MnFeGe2 in Cmmm | PET-OMat-S (machine-learned potential) | volume 12.3 Å^3/atom
GaAsO3 in R3m | DFT-LDA (remark: doubtful: the cell is unstable against strain in DFT) | G_H 22.57 GPa | VRH-averaged elastic modulus E 63.40 GPa | C11 239.1 GPa | C12 139.1 GPa | C13 41.79 GPa | C33 146.3 GPa
ordered Pb2SnSe2.5Te0.5 in P3m1, at 8 GPa | HSE | calculated energy gap 0.00 eV
tetragonal dimolybdenum boride in I4/mcm, +3% biaxial strain in the (100) plane | GGA-PBEsol | DOS within ~0.2 eV of E_F 0.679 states/eV per atom | E(ε) − E(0) 34.76 meV/atom | direction-averaged in-plane stress σ_ip (positive for tension) 15.04 GPa
Au3Li4 in Immm | GGA-PBEsol | calculated energy gap 0.00 eV
MoPd3 in R-3m | EAM (force field) | bulk modulus 144 GPa
W3Mo4 in I4/mmm | MACE-MPA-0 (machine-learned potential) | bulk modulus 334 GPa
Sn3STe2 in Cm | optB88-vdW (remark: doubtful) | CBM effective mass 0.15 m_e
AgAu2Fe4 in Cmmm | MS-B86bl (remark: doubtful: it includes the strain energy of another functional's geometry) | ΔE_f 0.17 eV per atom
Co4InNi in P-6m2 | r2SCAN+rVV10 | speed of sound (longitudinal, polycrystalline) 5.542 km/s | polycrystalline shear wave velocity 3.014 km/s | θ_D from the mean sound velocity 431.8 K
ordered Ta2.5Nb1.5N3 in C2/m | BEEF-vdW | DOS within ~0.4 eV of E_F 0.364 states/eV per atom
MnFe3PtNi3 in Cm | MACE-MPA-0 (machine-learned potential) (remark: not the ground state) | wavenumber of the lowest-lying optical phonon at the Brillouin zone centre (negative if imaginary) 92.85 cm^-1